Computed values

cubic boron arsenide (F-43m), (110) equi-biaxial tensile straining with free Poisson relaxation perpendicular to the plane | r2SCAN meta-GGA | in-plane normal stress component parallel to [001] at the stress maximum (positive if tensile) 28.8 GPa | normal stress along the in-plane direction transverse to [001] at the highest stress (tensile positive, compressive negative) 25.6 GPa | shortest B–As bond length at peak stress among bonds present in the unstrained crystal 2.13 Å | length of the longest original B–As bond at the stress maximum 2.43 Å
the reaction cyclo[C(CH2)CHCHCHCH]* → cyclo[C(CH2)CCHCHCH]* + H* on Si-terminated ZrSi2(021) (axes c < a < b) | r²SCAN+rVV10//rev-vdW-DF2 (remark: not checked against measurements) | reaction energy E_rxn, non-interacting separate adsorbates -0.50 eV